* Ba2CrF6 (No. 64): r2SCAN+U b-axis hole mass mh,b 5.3 m0, hole mass parallel to the c-axis 6.3 m0
* BaHgSe2 (No. 26): r2SCAN+rVV10 hole mass parallel to the c-axis 0.63 m0, hole eff. mass (a direction) 2.2 m0, b-axis hole mass mh,b 3.3 m0